{"formula": "CaMg3O12", "sg": "#5", "xc": "HSE", "average distance from Ca to its 12 nearest neighbors [Å]": 2.565, "average distance from Mg to its 12 nearest neighbors [Å]": 2.468}